Computed values

At the r2SCAN+rVV10 level, the (111) surface of antifluorite Na2Se (Fm-3m) shows an ionization energy of 4.24 eV.
At the r²SCAN level, the (112) surface of Zn2SeS (P-4m2) shows an ionization energy of 6.10 eV.
According to r²SCAN, the (10-10) facet of 2H-YCuO2 (No. 194) has an ionization energy of 4.85 eV.
According to r²SCAN, the (110) surface of Ba3CrO6 (Cmc21) (no spin) has an ionization energy of 3.84 eV.